DFT results

Formula & Symmetry & System & Theory & Remark & Electron effective mass [m_0] \\
\hline
CO2 & R-3c & - & DFT-LDA & - & 0.74 \\
PtSrF$_6$ & Fm$\bar{3}$m & +4.5% equibiaxial strain in (001) & HSE06 hybrid DFT & doubtful & 1.65 \\
spinel ZnGa2O4 & Fd-3m & - & vdW-DF3-opt1 & - & 0.23 \\
C18H10Cl2O2S2 & P-1 & at 1 GPa & TASK & doubtful & 5.49 \\